Simulation summary

## SrAuSn2 intermetallic (Cmcm, no. 63)
PBEsol results
D(E) averaged from about 0.4 eV below to about 0.4 eV above E_F: 0.343 states/eV per atom